| Formula | Symmetry | Functional | Remark | Result |
|---|---|---|---|---|
| ordered Hf0.25Ti0.75Si | Pmmm | MACE-MPA-0 (machine-learned potential) | - | volume 15.2 Å³ per atom |
| SrCaOsH6 | F-43m | DFT (PBEsol) | - | calculated band gap 2.49 eV |
| NaLiAl2Se4 | C2221 | PBEsol+D3 | doubtful: it includes the strain energy of another functional's geometry | formation energy -1.04 eV per atom |
| In4PSb3 | Cm | DFT (PBEsol) | - | mean distance from In to its 4 nearest neighbours 2.757 Å |